Simulation summary

GeSi3 (P-4m2), Mg on Si's site, an ordered alloy, on the 2g site with 2 Si + 2 Ge neighbours at a mean 2.38 Å
functional: r2SCAN meta-GGA
remark: may be far off, from a poor partition
Bader charge of the Mg atom (defect charge -1): 1.51 e
Bader charge of the Mg atom (defect charge -2): 1.53 e

(110)-oriented MgF2 surface, top Mg atom (originally bonded to 5 F) carrying 2 THF, 1.58 nm² cell
functional: r2SCAN+rVV10
remark: a state may be metastable
Bader charge of the Mg atom: 1.80 e
total Bader charge of the ligands: 0.02 e
outward displacement of the Mg atom: 0.98 Å
length of the Mg atom's shortest bond to the surface: 2.02 Å
number of the Mg atom's remaining bonds to the surface: 4

alpha-Si3N4 (P31c), interstitial Mg
functional: r2SCAN meta-GGA
remark: the guest may have taken a host atom's site; this charge state isn't settled
Bader charge of the Mg atom (defect charge -1): 1.71 e
Bader charge of the Mg atom (defect charge -2): 1.70 e
Bader charge of the Mg atom (defect charge -3): 1.70 e
Bader charge of the Mg atom (defect charge -4): 1.70 e